DFT results

compound; symmetry; method; cell volume per atom [Å³/atom]
PdOsS3; P21/c; r²SCAN+rVV10; 16.2
Co₈Ge; R3̄; r2SCAN; 11.2